According to HSE06, the sodium–sodium complex (Na_{Mg}–Na_{Mg}) in rock-salt MgO (charge 0, spin 1, about D2h symmetry, nucleus: Mg with 6 O at 2.07 to 2.20 Å, 4.5 Å from the atom with the most spin, mean of 4 alike) (remark: HSE06, which gave the structure, may spread the hole too far; the isotropic part lacks core polarization) has an isotropic HFCC of magnesium-25 of 0.57 MHz and a ²⁵Mg axial hyperfine parameter b (A∥ = a + 2b) of -0.11 MHz.

According to PBEsol on HSE06 geometries, the iron–cadmium complex (Fe_{Ga}–Cd_{Ga}) in hexagonal GaN (charge 0, spin 2, about C1 symmetry, nucleus: Cd with 4 N at 2.16 to 2.24 Å, part of the defect, 3.2 Å from the atom with the most spin) (remark: the isotropic part lacks core polarization) has an A_iso(¹¹¹Cd) of -16.3 MHz and an axial hyperfine parameter b of ¹¹¹Cd (defined by A∥ = a + 2b) of -1.37 MHz.

According to LAK on r²SCAN geometries, AlP (F-43m) with 6.25% of the P atoms replaced by O (1.5×10²¹ cm⁻³) (periodic array of neutral dopants, at the undoped r2SCAN lattice, site symmetry 3m, no spin-orbit coupling) (remark: not checked against measurements) has a dopant-induced VB edge shift (host-core reference) of -0.040 eV, a spectral weight retained by the valence band edge of 83 %, an O contribution to the valence band maximum of 1.0 %, a minority-minus-majority spin splitting of the valence band maximum (VBM) of 0.020 eV, a dopant-induced CB edge shift (host-core reference) of 0.033 eV and an unfolded weight at the conduction band edge Ec of 81 %.

At the binary-encounter-Bethe (BEB) theory on Hartree-Fock orbitals with an ωB97M-V threshold level, gaseous IrMeF (name: fluoro(methyl)iridium) (remark: not checked against measurements; a ground state's spin is unsure) shows a Maxwell-averaged electron ionisation rate coefficient ⟨σv⟩ at Te = 2 eV of 2.2e-16 m³/s and a Maxwell-averaged electron ionisation rate coefficient ⟨σv⟩ at Te = 3 eV of 1.8e-15 m³/s.

At the harmonic transition-state theory on rev-vdW-DF2 level, the reaction SiH4* → SiH3* + H* on Ru/Si-terminated CsCl-type RuSi(110) precovered with 2.1 tmm per nm² (0.97 nm² cell, tmm: trimethylenemethane) (remark: this method missed its lab check on clean surfaces' barriers) shows a log10 kb (s⁻¹ per site, unit coverages) at 300 °C of 9.1 and a log10 γ (reaction probability per gas-phase collision with the surface, no blocking by the layer, 300 °C) of 0.0.

According to LAK on r²SCAN geometries, an O atom (bonded to 2 In and 1 Ga; 3.52 Å from the defect) at interstitial H (charge -1; as H on metal; nearest metals Ga at 1.6 Å, In at 2.4 Å, In at 3.1 Å, In at 3.3 Å and Ga at 3.6 Å) in a-In-Ga-O (cation ratio In:Ga = 3:1) (remark: such values missed their lab check; a learned potential made the glass; usually not the lowest form at this charge; includes a lasting rearrangement of the glass; the sign means little, as η is near 1) has an oxygen-17 quadrupolar coupling C_Q of -4.02 MHz.

At the rev-vdW-DF2 on r²SCAN+rVV10 geometries level, V adatom on a free-standing 1T-PtS2 monolayer with a nearest-neighbour S divacancy across the layer, one vacancy in the top and one in the bottom face (remark: not checked against measurements; may not be converged; the empty opening is metastable; a lower state that displaces an atom of the sheet isn't counted) shows a trans-sheet penetration energy barrier measured from the deepest adsorption or binding site of 0.50 eV.

At the HSE06 level, Ti on Ga's site next to Zn on Ga's site in beta-Ga2O3 (space group C2/m) (charge +1, spin 1/2, on the Ga site with 4 O at a mean 1.84 Å and the Ga site with 6 O at a mean 2.00 Å, about C1 symmetry, nucleus: Ga with 6 O at 1.93 to 2.07 Å, 2.04 Å from the atom with the most spin) (remark: the isotropic part lacks core polarization) shows an A_iso(⁶⁹Ga) of -47.1 MHz and an axial hyperfine coupling constant b of ⁶⁹Ga (with A∥ = a + 2b) of -0.15 MHz.

According to RPBE, Ru on the Sc site at the coincidence interface between Al3Sc(111) and O-terminated α-quartz SiO2(0001) (one solute atom per 0.87 nm², matched at 3:4 surface cells, rotated by 30°, SiO2 strained by 1.7% and 1.7%) (remark: the same calculation in r2SCAN missed its lab check; an idealized interface, with no sites tried inside the SiO2; the partner has distorted; a lower structure may exist; the conductor would break within itself first; the fracture surfaces are metastable; the bare oxygen-rich face may have a lower form) has a solute-induced change in the work of separation per solute atom in the Rice-Wang model, solute on the Al3Sc side after fracture (negative = embrittling) of -0.55 eV.

According to RPBE, the (103)[010] symmetric tilt grain boundary in C11b MoSi2 (pulled along its normal at 0 K with the lateral lattice held, 36-site bicrystal 3.2 Å across at its narrowest with boundaries 12 Å apart, 450 eV cutoff, strain counted from the clean bicrystal's length, tension positive) (remark: not fully relaxed) has a normal stress at 15% strain of 19.2 GPa.

At the HSE06 level, a missing O atom near the Si(001) interface with nitrided SiO2 (1.1 Å into the amorphous SiO2 from interface 1, at a site bonded to 2 Si) (remark: one site in one model; shallow levels aren't counted) shows a charge state of lowest formation energy over the whole Si band gap of 0.00 e.

According to HSE06, the C-for-Si substitution in the near-interface region of SiO2 on polar-oriented 4H-SiC (1.4 Å into the 4H-SiC from interface 2, the C face, (000-1), of 4H-SiC against SiO2) (remark: one site in one model; includes a wider rearrangement of the stack; this method missed its lab check) has a position of the +2/0 charge transition level relative to the valence-band maximum of 4H-SiC of 0.53 eV.